- (010) AgH3NBr surface in P2_1/m, monoclinic, thickness t = 5.9 Å: vdW-DF2 calculated band gap 2.4 eV